Computed values

When the reaction C2H5O* → C2H4O + H* at a full inhibitor layer of ethanol (bound by EtOH → C2H5O* + ½ H2; 4.7 per nm²) on clean (111) facet of Cu (in-plane cell area 1.48 nm²) is calculated with r2SCAN+rVV10, the C-H distance at the transition state (a bond that the reaction breaks) is 1.67 Å, the O-Cu distance at the transition state (a bond that the reaction breaks, shortest of 3) is 2.02 Å, the O-Cu distance at the transition state (a bond that the reaction breaks, longest of 3) is 3.12 Å, the lower bound on the transition state's imaginary frequency is 801 cm-1 and the zero-point correction to the activation barrier is -0.23 eV.